| formula | space group | theory | remark | result |
|---|---|---|---|---|
| Cs2PtHg | Fm-3m | r2SCAN+rVV10 | - | mass per unit volume 7.78 g/cm^3; energy above the convex hull of competing phases 179 meV atom⁻¹; cohesive energy per atom 2.15 eV atom⁻¹ |
| MnCr₅S₈ | I4̄m2, #119 | r²SCAN | the magnetic order is undecided | net magnetization 0.79 μB per atom |